Computed values

monoclinic Sc3InGa2N6 (Cm)
functional: DFT (PBEsol)
energy of formation: -1.0 eV per atom